Calculated properties

According to DFT (r2SCAN), Mn₅SSe₃Te [R3m] (remark: not the ground state) has a magnetic moment of 2.50 μB per atom. According to hybrid DFT (HSE06), IrRh₂Si₂ [C2/m] has a calculated band gap of 0.00 eV. At the hybrid DFT (HSE06) level, Ga₃B₄P₇ [I4̄m2] (-3% (100) biaxial strain) shows a calculated band gap of 0.46 eV. According to rMS-RPBEl, Sc₂ZrTiAu₈ [I4/mmm] has a magnetic moment of 0.08 μB per atom. According to DFT (r2SCAN), MgHg₃ZnTe₅ [R3m] (uniaxial strain ∥ [112̄0]: -2.4%) has an energy relative to the unstrained cell of 2.623 meV/atom and a uniaxial stress, positive in tension of -1.042 GPa. According to hybrid DFT (HSE06), Ti₄RuPd [P4/mmm] (-2% (001) biaxial strain) has a calculated band gap of 0.00 eV. According to DFT (LDA), Pb₃ZnSe₂Te₂ [Amm2] has an elastic Debye temperature of 169.7 K. According to PET-MAD-S 1.6 (machine-learned potential), In3B2AsSb4 [R3m] (remark: without LO-TO splitting) has a highest zone-center phonon of 596 cm⁻¹. At the MACE-MPA-0 (machine-learned potential) level, CaVZnF₆ [P312] (under biaxial strain of +3.6% in the (0001) plane, other dimensions fixed) shows an energy relative to the unstrained cell of 19.84 meV/atom and a mean in-plane stress, positive in tension of 6.004 GPa. At the DFT (PBEsol) level, Ca₂MgAsSb [Cmc2₁] (remark: doubtful) shows a mean electronic relative permittivity of 10.11 and a long-wavelength refractive index (mean over directions) of 3.179. According to r2SCAN+SOC, AlB₅P₅As [Pm] (uniaxial strain ∥ [010]: -1%) has a volume of 13.3 Å³ per atom. At the HSE12 level, Ir₅Ni [P4/mmm] (+1% (110) biaxial strain) shows a calculated band gap of 0.00 eV.